{"compound": "a-InGaZnO4 model prepared by cooling at 3 K/ps", "system": "Ga atom (bonded to 4 O; 3.60 Å from the defect) at an O vacancy (charge +2; the missing O was bonded to 1 Ga and 2 Zn; nearest metals Zn at 2.1 Å, Ga at 2.1 Å, Zn at 2.9 Å, In at 2.9 Å and Ga at 3.1 Å)", "method": "r²SCAN", "remark": "not checked against measurements; a learned potential made the glass; includes a lasting rearrangement of the glass; without the cell's charged background, about 0.2 eV higher per unit of positive charge; with the core hole its sign may differ", "Ga 1s XPS binding energy shift (initial-state approximation) referenced to the mean of all Ga sites in the defect-free film [eV]": -0.01, "Ga 1s BE shift (initial state only, same atom, defective minus pristine) [eV]": -0.04}
{"compound": "HI adsorbed on the (0001) surface of ruthenium precovered with 1.3 dmbd per nm²", "system": "1.59 nm² cell, dmbd: 2,3-dimethylbutadiene", "method": "RPBE//rev-vdW-DF2", "remark": "the same calculation in rev-vdW-DF2 missed its lab check on clean surfaces; an adsorbed state may be short-lived; the clean surface's cell may differ in width", "adsorption energy difference from the bare surface (positive if weaker) [eV]": 0.20}
{"compound": "clean Cu(111)", "system": "F atom (bonded to Si; one of 3 alike) of intact adsorbed SiF3, coverage 1.14 per nm²", "method": "r²SCAN on r²SCAN+rVV10 geometries", "net Bader charge of the fluorine atom in the ground state [e]": -0.86, "F Bader charge (core-hole state, incl. hole charge) [e]": -0.06, "ΔN_Bader of the adsorbate (core-hole state minus ground state, overestimates charge transfer)": 0.55, "difference between the highest and lowest initial-state F 1s shifts of like atoms [eV]": 0.17}
{"compound": "polar orthorhombic Hf0.5Zr0.5O2(111) thin film (space group Pca2_1) with platinum (111) top and bottom electrodes shorted together", "system": "6 cation planes thick, ordered alloy, fcc Pt strained to fit the film, abrupt single-domain model, polarization counted from cubic fluorite, with Si in place of all the outermost cations at its top interface, polarized away from the top interface", "method": "r²SCAN+rVV10", "remark": "not checked against measurements; an electrode reconstructed; rough, as the potential in the film isn't linear; the film became distorted at an interface", "electric field across the film thickness (negative when opposing the polarisation) [MV/cm]": -7.1}
{"compound": "monoclinic ZrO2", "space_group": "P21/c", "system": "Ti on Zr's site next to interstitial O, charge -1, spin 1/2, about C1 symmetry, nucleus: O with 1 O at 2.04 Å and 3 Zr at 2.09 to 2.22 Å, 2.04 Å from the atom with the most spin", "method": "HSE", "remark": "this charge is never the stable one", "integrated p spin density inside the atomic PAW sphere [electrons]": 0.342}
{"compound": "aqueous HO2⁻ etch step that breaks the Sn-O bond of the SnO2 model cluster Sn(OH)3-OSn(OH)3 but not the etchant's O-O bond", "system": "3 further explicit waters, etchant at 1 mol/L, a path on which the metal first binds the new group", "method": "LC-ωPBE-D3(BJ)/SMD//B3LYP-D4", "remark": "this method missed its lab check; includes the metal's uptake of water; the metal may hold too few waters; forms with a further bridge, which can be much lower, were left out", "Gibbs free energy of association of the separated reactants into the reactant complex at 25 °C [kJ mol⁻¹]": -121.5, "relative Gibbs energy of TS1 (Sn-O formation, 25 °C, separated reactants taken as zero) [kJ mol⁻¹]": -114.6, "relative Gibbs energy of intermediate 1 (bond intact, new group other than H2O on the metal center, 25 °C, separated reactants = 0) [kJ mol⁻¹]": -141.0, "free energy of intermediate 2, with the bond unbroken and a new non-aqua ligand on the metal centre, relative to the isolated reactants at 25 °C [kJ mol⁻¹]": -130.6, "Gibbs free energy change from the separated reactants to the product complex at 25 °C [kJ mol⁻¹]": -100.2}
{"compound": "clean (001) face of TiSi2 in the C54 structure", "system": "W atom (in C6O5W; bonded to 6 C) of reacted W(CO)6 (split into C6O5W (on Si and Ti) and O (on Si and Ti)), coverage 0.64 per nm²", "method": "r²SCAN+rVV10", "remark": "the thin slab distorts; the surface is metastable, as it has a lower form; other products may be lower", "W-C bond length (min) [Å]": 1.99, "max. W-C bond distance [Å]": 2.28, "z coordinate relative to the highest non-hydrogen atom of the slab without adsorbate [Å]": 2.9}
{"compound": "isolated slab with 6 metal-atom layers built from bulk ferroelectric Pca21 ZrO2 in the (001) orientation", "system": "polar axis c, 1×2 cell, with 2 × (OH⁻ added on the positive face and H⁺ added on the negative face), doped with 1 Ti for Zr per 53 Å² cell, dopants in the outermost cation layer at the polarization's positive face", "method": "r²SCAN+rVV10", "remark": "not checked against measurements", "mean doping-induced bond-vector change in cation layer 1 from the positive polar face [Å]": 0.10, "mean doping-induced bond-vector change in cation layer 2 from the positive polar face [Å]": 0.04, "mean doping-induced bond-vector change in cation layer 3 from the positive polar face [Å]": 0.01, "mean doping-induced bond-vector change in cation layer 4 from the positive polar face [Å]": 0.01, "mean doping-induced bond-vector change in cation layer 5 from the positive polar face [Å]": 0.00, "mean doping-induced bond-vector change in cation layer 6 from the positive polar face [Å]": 0.00}
{"compound": "adlayer of NO on the Al termination of Ni2Al3(10-11)", "system": "1.21 nm² cell", "method": "RPBE//rev-vdW-DF2", "remark": "not checked against measurements; the surface itself rearranges; at best metastable in rev-vdW-DF2", "average adsorption energy per adsorbate at a coverage of 5.8 nm⁻² (negative if bound) [eV]": -2.94}
{"compound": "1L In2Se2Te (α-In2Se3 prototype, bottom→top Se-In-Te-In-Se)", "system": "uniform polarization reversal at fixed lattice", "method": "DFT-LDA", "remark": "not checked against measurements; rough, as the gap is nearly or fully closed; the gap closes away from the polar form, so it's sensitive to the k-mesh", "switching barrier [meV per 5-atom cell]": 9.84}
{"compound": "amorphous In-Ga-Zn oxide (In:Ga:Zn = 3:2:1)", "system": "In atom (bonded to 6 O; 3.95 Å from the defect) at an O vacancy holding one H (charge -1; as H on metal; the missing O was bonded to 2 In, 1 Ga and 1 Zn; nearest metals Zn at 1.8 Å, Ga at 2.0 Å, In at 2.2 Å, In at 2.6 Å and In at 3.3 Å)", "method": "HSE06 on r²SCAN geometries", "remark": "such values missed their lab check, which had only other elements; a learned potential made the glass; it may ionize in a larger cell; metals trap two of the electrons, and in HSE06 such forms are almost never as stable as charge +1; includes a lasting rearrangement of the glass", "QCC C_Q for In-115 [MHz]": 152}
{"compound": "Si(110), with one H on each top Si atom", "system": "reaction Si-H* + AlMe3 → Si-AlMe2* + CH4 (ligand exchange on a hydrogen-ended surface), 1.25 nm² cell", "method": "r²SCAN+rVV10", "Δμ_⊥ per cell (TS minus unreacted surface, positive toward vacuum) [e Å]": 0.17, "net charge on the reacting Si atom from Hirshfeld population analysis of the transition state [e]": 0.00, "net charge on the reacting H atom from Hirshfeld population analysis of the transition state [e]": 0.00, "net charge on the reacting Al atom from Hirshfeld population analysis of the transition state [e]": 0.41, "net charge on the reacting C atom from Hirshfeld population analysis of the transition state [e]": -0.19, "net change over the step in the simulation cell's out-of-plane dipole (positive outwards, initial surface to final surface, any gas-phase product removed) [e Å]": 0.13}
{"compound": "single interstitial Mo atom in a-AlN", "system": "charge +2, mean over cells' lowest sites", "method": "r²SCAN", "remark": "a learned potential made the glass", "net atomic charge of Mo from Bader analysis [e]": 0.72, "total magnetization [μ_B]": 1.3}
{"compound": "transition state for nitrogen diffusion into stepped rhodium(211)", "system": "the most weakly bound atom of an adsorbed layer of 9.9 N atoms/nm² (7 per cell), with the others left on the surface, between its most stable site on the surface and that up to 2.15 Å deep", "method": "rev-vdW-DF2", "remark": "a whole plane shifted sideways, so it may depend on the slab's size", "maximal host-lattice displacement u_max produced jointly by all N atoms in the cell [Å]": 1.44, "substrate distortion energy E_dist per cell from all nitrogen atoms combined [eV]": 4.22}
{"compound": "gadolinium-doped HfO2 in the polar Pca2_1 phase, Gd on 6.25% of cation sites with compensating V_O on 1.56% of O sites", "system": "(001) film at +2% biaxial strain, one quasi-random Hf30Gd2O63 cell, uniform polarization reversal with oxygen crossing the cation planes, through Pbcm", "method": "r²SCAN+rVV10", "mean anion displacement relative to the cations [Å]": 0.728, "effective charge of an anion over its travel [e]": -2.09}
{"compound": "α-Al2O3", "space_group": "R-3c", "system": "Ru on Al's site, charge 0, spin 1/2, about C3 symmetry, nucleus: Al with 6 O at 1.84 to 2.02 Å, 2.67 Å from the atom with the most spin", "method": "HSE", "e²qQ/h of ²⁷Al [MHz]": 4.12, "quadrupolar asymmetry parameter η_Q": 0.00, "integrated spin magnetization in the atom's Voronoi volume [electrons]": 0.002, "integrated p spin density inside the atomic PAW sphere [electrons]": -0.001}